an orthorhombic (Pca2_1) ZrO2(001) ferroelectric capacitor with Mo(110) electrodes at zero bias (8 cation planes thick, bcc Mo strained to fit the film, abrupt single-domain model, polarization counted from cubic fluorite, with 1/2 O added for each outermost cation at its top interface, polarized toward the top interface, at the interface that the polarization points toward) was studied in r²SCAN+rVV10 (remark: not checked against measurements), where its d(outermost film cations–first electrode plane) equals 2.71 Å, its intralayer buckling of the electrode's 1st layer equals 0.34 Å, its areal charge density σ of the nearer electrode half from Bader analysis equals 3.65 e/nm², its average atoms-in-molecules (AIM) charge q(O) of the film's outermost oxygen equals -1.26 e and its signed distance from the film's outermost cation plane to its outermost oxygen atom (outward positive) equals 1.36 Å.